First-principles data

1. tetragonal Ga₂MgN₄Si in I4̄2m, at p = 6 GPa: r2SCAN static dielectric constant 8.7